DFT results

Q: What does TPSSh give for Mg2PbZnTe4 [Pm, monoclinic] (+0.5% uniaxial deformation along [100])?
A: The E_onset (α = 10 μm⁻¹) is 2.474 eV, the reflectance R at λ = 589 nm is 28.18 %, the refractive index at a wavelength of 589 nm is 3.263, the absorption index k at 589 nm is 0.030, the refractive index at a wavelength of 193 nm is 1.683 and the absorption index k at 193 nm is 2.155.

Task: estimate the PBEsol result for Na2CdBr4 [Cmmm, orthorhombic] (-0.75% uniaxial deformation along [001]).
Answer: 50th-percentile optical transition energy 7.789 eV, strain energy per atom 0.221 meV per atom and uniaxial stress (+ tensile, − compressive) -0.239 GPa

Task: estimate the r2SCAN result for RhZn2Ga [P21/m, monoclinic] (biaxially strained by +0.5% in the (001) plane).
Answer: atomic volume 14 Å³ per atom

Task: estimate the HSE06+D3 result for SbN9 [R-3, rhombohedral] (under an applied pressure of 0.5 GPa).
Answer: calculated band-gap energy 3.8 eV